DFT results

r2SCAN run on (11-20)-oriented ordered Sn0.2Ge0.8S0.6Te0.4 surface (R3m), 4.0 Å slab finished: electron affinity = 3.85 eV
LDA run on KNa2P, (110)-oriented film, ~8 Å thick, indexed on the ordered crystal's axes finished: electron affinity = 2.60 eV